Calculated properties

formula & space group & theory & result \\
\hline
Hf5TiRh4 & P4/mmm & r²SCAN & bulk modulus 166 GPa \\
In2GaF8 & C2/m & r²SCAN & sunlight absorbed by an opaque piece 54 %; daylight through a 10 nm film 99 %; width of hyperbolic range 0.26 eV; mean interband ε2 from 800 to 2500 nm 3.9 \\
AsS5F & P1 & r2SCAN+rVV10 & mean Bader charge (As) 1.20 e; mean Bader charge (S) -0.10 e; mean Bader charge (F) -0.71 e \\
Rb3Ce2ScTe6 & C2/m & r2SCAN+rVV10 & nearest neighbours (Sc–Te) 3.00 Å; nearest neighbours (Ce–Te) 3.20 Å; nearest neighbours (Rb–Te) 3.58 Å \\
K2YUS4 & P2/m & r2SCAN+rVV10 & electrons per atom (filled shells, K 3p) 6.0; band centre from the Fermi level (filled shells, K 3p) -15.34 eV; electrons per atom (filled shells, Y 4d) 1.7; electrons per atom (filled shells, U 6d) 2.1; electrons per atom (filled shells, U 5f) 3.1; band centre from the Fermi level (filled shells, U 5f) -0.93 eV \\
C24H16Cl4I2N4O4Ru2 & P-1 & r2SCAN+rVV10 & mean Bader charge (N) -1.30 e; mean Bader charge (H) 0.10 e; mean Bader charge (Ru) 1.21 e; mean Bader charge (C) 0.34 e; mean Bader charge (O) -1.19 e; mean Bader charge (I) -0.05 e \\
Na2MgH4 & I4_1/acd & r²SCAN & nearest neighbours (Mg–H) 1.91 Å; nearest neighbours (Na–H) 2.28 Å \\
C12H8F3N3O & P-1 & r2SCAN+rVV10 & computed least direct gap 2.62 eV \\
ScFe4Al & F-43m & r²SCAN & site moments (Sc) -0.46 μB; site moments (Fe) 2.46 μB; site moments (Al) -0.17 μB \\
Pb3Fe2(PO4)4 & P2_1/c & r2SCAN+U & mean field temperature 73 K; Curie Weiss temperature -101 K; magnon bandwidth 9.0 meV; fastest magnon speed 5.7 km/s; slowest magnon speed 0.32 km/s \\
Ba2RuRhGa6 & Immm & r²SCAN & field gradient Vzz (Ba) 2.25 ×10²¹ V/m²; field gradient's asymmetry (Ba) 0.88; quadrupole coupling size (Ba) 12.8 MHz; highest NQR line (Ba) 7.21 MHz; field gradient Vzz (Ru) -4.77 ×10²¹ V/m²; field gradient's asymmetry (Ru) 0.77 \\
La2Ni3GaGe4 & P-4m2 & r²SCAN & interband ε2 (0.5 eV) 42; interband ε2 (0.75 eV) 27; interband ε2 (1 eV) 26; interband ε2 (1.25 eV) 21; interband ε2 (1.5 eV) 17; interband ε2 (2 eV) 16 \\